Q: What does r²SCAN+rVV10 give for Au3K2FrSb2 (R-3m, no. 166)?
A: The electric field gradient V_zz at Fr is -8.90 ×10²¹ V/m², the EFG asymmetry parameter η at the Fr site is 0.00, the electric field gradient V_zz at K is 1.37 ×10²¹ V/m², the EFG asymmetry parameter η at the K site is 0.00, the absolute value of the nuclear quadrupole coupling constant of potassium is 2.00 MHz and the highest NQR transition frequency for K is 1.00 MHz.

Task: estimate the r²SCAN+rVV10 result for LaSAt (R-3m, no. 166).
Answer: VB1–VB2 splitting 0.31 eV